According to PBEsol, SnGe2SiO8 [Imm2] has a volume per atom of 10 A^3/atom.